| Formula | Space group | Case | Theory | Remark | Result |
|---|---|---|---|---|---|
| monoclinic gallium oxide | - | Al at the Ga position neighboring a missing O atom, on the Ga site with 6 O neighbours at a mean 2.00 Å and the O site with 4 Ga neighbours at a mean 2.01 Å, net spin 0 μB at charge +2 and 1 μB at charge +1, in a metastable form at charge +1 | HSE06 | one charge is never the lowest (negative U); it has rearranged away from the named sites; the pair isn't bound at some charges; such values missed their lab check | energy released on relaxing charge state +2 from the equilibrium geometry of charge state +1 to its own 1.05 eV; Huang–Rhys factor for lattice relaxation after the charge-state change +1 → +2, evaluated in charge state +2 31; effective vibrational quantum ħΩ at charge +2 along the generalized coordinate Q between charge states +2 and +1 28 meV; effective vibrational quantum ħΩ at charge +1 along the generalized coordinate Q between charge states +2 and +1 22 meV |
| IGZO (InGaZnO4) | P2/m, No. 10 | Si at the Ga position neighboring a Zn antisite on the Ga site, with its cations ordered, net spin 1 μB at charge +1 and 0 μB at charge 0 | HISS | such values missed their lab check | energy released on relaxing charge state +1 from the equilibrium geometry of charge state 0 to its own 1.06 eV; Huang–Rhys factor for lattice relaxation after the charge-state change 0 → +1, evaluated in charge state +1 33; effective vibrational quantum ħΩ at charge +1 along the generalized coordinate Q between charge states +1 and 0 27 meV; energy released on relaxing charge state 0 from the equilibrium geometry of charge state +1 to its own 1.39 eV; Huang–Rhys factor for lattice relaxation after the charge-state change +1 → 0, evaluated in charge state 0 40; effective vibrational quantum ħΩ at charge 0 along the generalized coordinate Q between charge states +1 and 0 31 meV |
| wurtzite gallium nitride | - | As at the N position neighboring F at the N position, net spin 0 μB at charge +2 and 1 μB at charge +1, in a metastable form at charge +2 | r2SCAN | one charge is never the lowest (negative U); such values missed their lab check | energy released on relaxing charge state +2 from the equilibrium geometry of charge state +1 to its own 1.33 eV; Huang–Rhys factor for lattice relaxation after the charge-state change +1 → +2, evaluated in charge state +2 53; effective vibrational quantum ħΩ at charge +2 along the generalized coordinate Q between charge states +2 and +1 23 meV; effective vibrational quantum ħΩ at charge +1 along the generalized coordinate Q between charge states +2 and +1 25 meV |
| wurtzite AlN | P63mc | interstitial N, net spin 0 μB at charge +3 and 1 μB at charge +2 | HSE06 | such values missed their lab check | energy released on relaxing charge state +3 from the equilibrium geometry of charge state +2 to its own 1.12 eV; Huang–Rhys factor for lattice relaxation after the charge-state change +2 → +3, evaluated in charge state +3 15; effective vibrational quantum ħΩ at charge +3 along the generalized coordinate Q between charge states +3 and +2 72 meV; energy released on relaxing charge state +2 from the equilibrium geometry of charge state +3 to its own 1.71 eV; Huang–Rhys factor for lattice relaxation after the charge-state change +3 → +2, evaluated in charge state +2 19; effective vibrational quantum ħΩ at charge +2 along the generalized coordinate Q between charge states +3 and +2 87 meV |
| ZB gallium arsenide | - | Pt at the Ga position | DD-RSH-CAM | unreliable, as a larger cell changes the relaxation energy greatly | structural relaxation energy after a defect of charge 0 captures an electron 0.18 eV |
| α-quartz SiO2 | P3221 | P on Si's site next to interstitial O, net spin 0 μB at charge +1 and 1 μB at charge 0, in a metastable form at charge 0 | r2SCAN | from an extrapolated curve; such values missed their lab check | energy released on relaxing charge state +1 from the equilibrium geometry of charge state 0 to its own 2.76 eV; energy released on relaxing charge state 0 from the equilibrium geometry of charge state +1 to its own 4.68 eV |
| alpha-alumina | - | Au at the Al position, net spin 1 μB at charge +1 and 2 μB at charge 0 | HSE06 | such values missed their lab check | energy released on relaxing charge state +1 from the equilibrium geometry of charge state 0 to its own 1.32 eV; Huang–Rhys factor for lattice relaxation after the charge-state change 0 → +1, evaluated in charge state +1 22; effective vibrational quantum ħΩ at charge +1 along the generalized coordinate Q between charge states +1 and 0 51 meV; energy released on relaxing charge state 0 from the equilibrium geometry of charge state +1 to its own 1.48 eV; Huang–Rhys factor for lattice relaxation after the charge-state change +1 → 0, evaluated in charge state 0 25; effective vibrational quantum ħΩ at charge 0 along the generalized coordinate Q between charge states +1 and 0 50 meV |
| HfZrO4 | Pc | vacancy of O next to a vacancy of Zr, on the O site with 1 Hf + 2 Zr neighbours at a mean 2.11 Å, net spin 0 μB at charge 0 and 1 μB at charge -1 | HISS | one charge is never the lowest (negative U); such values missed their lab check | energy released on relaxing charge state -1 from the equilibrium geometry of charge state 0 to its own 4.20 eV |
| monoclinic ZrO2 | P21/c | Se on O's site, on the O site with 3 Zr neighbours at a mean 2.09 Å, net spin 0 μB at charge 0 and 1 μB at charge -1 | r2SCAN | one charge would lose its carrier to a band; from an extrapolated curve; such values missed their lab check | energy released on relaxing charge state -1 from the equilibrium geometry of charge state 0 to its own 0.47 eV; Huang–Rhys factor for lattice relaxation after the charge-state change 0 → -1, evaluated in charge state -1 11 |
| c-silicon | - | Ge substitutional neighboring a Se substitutional, net spin 1 μB at charge +1 and 0 μB at charge 0 | r2SCAN | such values missed their lab check | energy released on relaxing charge state +1 from the equilibrium geometry of charge state 0 to its own 0.02 eV; Huang–Rhys factor for lattice relaxation after the charge-state change 0 → +1, evaluated in charge state +1 0.47; effective vibrational quantum ħΩ at charge +1 along the generalized coordinate Q between charge states +1 and 0 34 meV; energy released on relaxing charge state 0 from the equilibrium geometry of charge state +1 to its own 0.02 eV; Huang–Rhys factor for lattice relaxation after the charge-state change +1 → 0, evaluated in charge state 0 0.46; effective vibrational quantum ħΩ at charge 0 along the generalized coordinate Q between charge states +1 and 0 33 meV |
| 4H-SiC | P63mc | C on Si's site next to Mg on Si's site, on the quasi-cubic site of Si and the quasi-cubic site of Si, net spin 1 μB at charge -1 and 0 μB at charge -2 | HISS | such values missed their lab check | energy released on relaxing charge state -1 from the equilibrium geometry of charge state -2 to its own 0.49 eV; Huang–Rhys factor for lattice relaxation after the charge-state change -2 → -1, evaluated in charge state -1 6.7; effective vibrational quantum ħΩ at charge -1 along the generalized coordinate Q between charge states -1 and -2 68 meV; energy released on relaxing charge state -2 from the equilibrium geometry of charge state -1 to its own 0.53 eV; Huang–Rhys factor for lattice relaxation after the charge-state change -1 → -2, evaluated in charge state -2 6.6; effective vibrational quantum ħΩ at charge -2 along the generalized coordinate Q between charge states -1 and -2 74 meV |
| cubic indium oxide | - | Mn at the In position, on the In site with 6 O neighbours at a mean 2.19 Å, net spin 3 μB at charge +1 and 4 μB at charge 0, in a metastable form at charge +1 | DD-r2SCAN | such values missed their lab check | energy released on relaxing charge state +1 from the equilibrium geometry of charge state 0 to its own 1.17 eV; Huang–Rhys factor for lattice relaxation after the charge-state change 0 → +1, evaluated in charge state +1 26; effective vibrational quantum ħΩ at charge +1 along the generalized coordinate Q between charge states +1 and 0 42 meV; energy released on relaxing charge state 0 from the equilibrium geometry of charge state +1 to its own 1.48 eV; Huang–Rhys factor for lattice relaxation after the charge-state change +1 → 0, evaluated in charge state 0 37; effective vibrational quantum ħΩ at charge 0 along the generalized coordinate Q between charge states +1 and 0 37 meV |
| HfSiO4 | I41/amd | vanadium (V, which isn't a vacancy) on Hf's site, net spin 0 μB at charge +1 and 1 μB at charge 0 | HSE06 | such values missed their lab check | energy released on relaxing charge state +1 from the equilibrium geometry of charge state 0 to its own 0.81 eV; Huang–Rhys factor for lattice relaxation after the charge-state change 0 → +1, evaluated in charge state +1 16; effective vibrational quantum ħΩ at charge +1 along the generalized coordinate Q between charge states +1 and 0 39 meV; energy released on relaxing charge state 0 from the equilibrium geometry of charge state +1 to its own 0.87 eV; Huang–Rhys factor for lattice relaxation after the charge-state change +1 → 0, evaluated in charge state 0 17; effective vibrational quantum ħΩ at charge 0 along the generalized coordinate Q between charge states +1 and 0 40 meV |
| beta-Si3N4 | P63/m | Mg on Si's site next to Si on N's site, on the N site with 3 Si neighbours at a mean 1.74 Å, net spin 0 μB at charge +3 and 1 μB at charge +2 | r2SCAN | it has rearranged away from the named sites; such values missed their lab check | energy released on relaxing charge state +3 from the equilibrium geometry of charge state +2 to its own 0.94 eV; energy released on relaxing charge state +2 from the equilibrium geometry of charge state +3 to its own 1.03 eV |
| cubic scandium oxide | Ia-3, No. 206 | F at the O position, net spin 0 μB at charge +1 and 1 μB at charge 0 | r2SCAN | such values missed their lab check | energy released on relaxing charge state +1 from the equilibrium geometry of charge state 0 to its own 1.18 eV; Huang–Rhys factor for lattice relaxation after the charge-state change 0 → +1, evaluated in charge state +1 24; effective vibrational quantum ħΩ at charge +1 along the generalized coordinate Q between charge states +1 and 0 43 meV; effective vibrational quantum ħΩ at charge 0 along the generalized coordinate Q between charge states +1 and 0 38 meV; luminescence band width at 0 K for capture of a hole by the defect with charge 0 0.61 eV |
| hafnium oxide (HfO2) | Pca2_1, No. 29 | C at the O position, on the O site with 4 Hf neighbours at a mean 2.18 Å, net spin 0 μB at charge +2 and 1 μB at charge +1, in a metastable form at charge +1 | HISS | it has rearranged away from the named sites; such values missed their lab check | energy released on relaxing charge state +2 from the equilibrium geometry of charge state +1 to its own 1.29 eV; Huang–Rhys factor for lattice relaxation after the charge-state change +1 → +2, evaluated in charge state +2 43; effective vibrational quantum ħΩ at charge +2 along the generalized coordinate Q between charge states +2 and +1 25 meV; energy released on relaxing charge state +1 from the equilibrium geometry of charge state +2 to its own 1.22 eV; Huang–Rhys factor for lattice relaxation after the charge-state change +2 → +1, evaluated in charge state +1 39; effective vibrational quantum ħΩ at charge +1 along the generalized coordinate Q between charge states +2 and +1 26 meV |
| rutile germanium dioxide | - | missing Ge atom, net spin 2 μB at charge -2 and 1 μB at charge -3 | DD-r2SCAN | such values missed their lab check | energy released on relaxing charge state -2 from the equilibrium geometry of charge state -3 to its own 1.39 eV; Huang–Rhys factor for lattice relaxation after the charge-state change -3 → -2, evaluated in charge state -2 29; effective vibrational quantum ħΩ at charge -2 along the generalized coordinate Q between charge states -2 and -3 42 meV; energy released on relaxing charge state -3 from the equilibrium geometry of charge state -2 to its own 1.61 eV; Huang–Rhys factor for lattice relaxation after the charge-state change -2 → -3, evaluated in charge state -3 31; effective vibrational quantum ħΩ at charge -3 along the generalized coordinate Q between charge states -2 and -3 47 meV |
| CuAu-I ordered InGaAs2 | P-4m2 | Pd on Ga's site, net spin 0 μB at charge +1 and 1 μB at charge 0 | r2SCAN | such values missed their lab check | energy released on relaxing charge state +1 from the equilibrium geometry of charge state 0 to its own 0.04 eV; Huang–Rhys factor for lattice relaxation after the charge-state change 0 → +1, evaluated in charge state +1 2.3; effective vibrational quantum ħΩ at charge +1 along the generalized coordinate Q between charge states +1 and 0 12 meV; energy released on relaxing charge state 0 from the equilibrium geometry of charge state +1 to its own 0.04 eV; Huang–Rhys factor for lattice relaxation after the charge-state change +1 → 0, evaluated in charge state 0 2.4; effective vibrational quantum ħΩ at charge 0 along the generalized coordinate Q between charge states +1 and 0 13 meV |
| diamond-cubic germanium | Fd-3m, No. 227 | Cr substitutional | r2SCAN with HSE06 band edges | an unsure finite-size correction; unreliable, as a larger cell changes the relaxation energy greatly; this method missed its lab check on levels | structural relaxation energy after a defect of charge 0 captures an electron 0.16 eV |
| C | Fd-3m | Be on C's site next to a vacancy of C, net spin 1 μB at charge +1 and 0 μB at charge 0 | HISS | such values missed their lab check | energy released on relaxing charge state +1 from the equilibrium geometry of charge state 0 to its own 0.22 eV; Huang–Rhys factor for lattice relaxation after the charge-state change 0 → +1, evaluated in charge state +1 3.4; effective vibrational quantum ħΩ at charge +1 along the generalized coordinate Q between charge states +1 and 0 65 meV; energy released on relaxing charge state 0 from the equilibrium geometry of charge state +1 to its own 0.24 eV; Huang–Rhys factor for lattice relaxation after the charge-state change +1 → 0, evaluated in charge state 0 3.5; effective vibrational quantum ħΩ at charge 0 along the generalized coordinate Q between charge states +1 and 0 69 meV |
| anatase (titanium dioxide) | - | Bi at the Ti position, net spin 1 μB at charge 0 and 0 μB at charge -1 | r2SCAN | one charge is never the lowest (negative U); such values missed their lab check | energy released on relaxing charge state 0 from the equilibrium geometry of charge state -1 to its own 0.77 eV; Huang–Rhys factor for lattice relaxation after the charge-state change -1 → 0, evaluated in charge state 0 14; effective vibrational quantum ħΩ at charge 0 along the generalized coordinate Q between charge states 0 and -1 47 meV; energy released on relaxing charge state -1 from the equilibrium geometry of charge state 0 to its own 0.78 eV; Huang–Rhys factor for lattice relaxation after the charge-state change 0 → -1, evaluated in charge state -1 14; effective vibrational quantum ħΩ at charge -1 along the generalized coordinate Q between charge states 0 and -1 47 meV |
| B4 zinc oxide | - | Cr at the Zn position, net spin 2 μB at charge +2 and 3 μB at charge +1 | r2SCAN | such values missed their lab check | energy released on relaxing charge state +2 from the equilibrium geometry of charge state +1 to its own 1.01 eV; Huang–Rhys factor for lattice relaxation after the charge-state change +1 → +2, evaluated in charge state +2 24; effective vibrational quantum ħΩ at charge +2 along the generalized coordinate Q between charge states +2 and +1 38 meV; effective vibrational quantum ħΩ at charge +1 along the generalized coordinate Q between charge states +2 and +1 36 meV |
| hexagonal lanthanum oxide | P-3m1, No. 164 | Cr at the La position, net spin 5 μB at charge -2 and 4 μB at charge -3 | DD-r2SCAN | one charge is never the lowest (negative U); the spin is unsure; it has rearranged away from the named sites; such values missed their lab check | energy released on relaxing charge state -2 from the equilibrium geometry of charge state -3 to its own 0.93 eV; Huang–Rhys factor for lattice relaxation after the charge-state change -3 → -2, evaluated in charge state -2 54; effective vibrational quantum ħΩ at charge -2 along the generalized coordinate Q between charge states -2 and -3 13 meV; effective vibrational quantum ħΩ at charge -3 along the generalized coordinate Q between charge states -2 and -3 14 meV |
| rocksalt magnesium oxide | - | N at the O position, net spin 2 μB at charge +1 and 1 μB at charge 0 | DD-r2SCAN | such values missed their lab check | energy released on relaxing charge state +1 from the equilibrium geometry of charge state 0 to its own 1.28 eV; Huang–Rhys factor for lattice relaxation after the charge-state change 0 → +1, evaluated in charge state +1 19; effective vibrational quantum ħΩ at charge +1 along the generalized coordinate Q between charge states +1 and 0 59 meV; energy released on relaxing charge state 0 from the equilibrium geometry of charge state +1 to its own 1.38 eV; Huang–Rhys factor for lattice relaxation after the charge-state change +1 → 0, evaluated in charge state 0 20; effective vibrational quantum ħΩ at charge 0 along the generalized coordinate Q between charge states +1 and 0 62 meV |